Simulation summary

MACE-MPA-0 (machine-learned potential) predicts that trigonal Ti₂TaWN₄ (No. 156) has a compression modulus of 333 GPa. GGA-PBEsol predicts that orthorhombic ordered Sc₀.₆Al₀.₄N (No. 71) (remark: doubtful) has a static ε_r of 51.0. PET-OMat-S (machine-learned potential) gives C (Fd-3m) (+5.4% shear strain between [110] and [001]) an E(ε) − E(0) of 28.58 meV atom⁻¹ and a shear stress τ of 29.68 GPa. GGA-PBEsol gives tetragonal ordered In₀.₁₂₅Ga₀.₆₂₅Al₀.₂₅N (No. 119) ((001) biaxial strain, ε = -0.5%) a strain component in the direction normal to (001) of 0.551 %.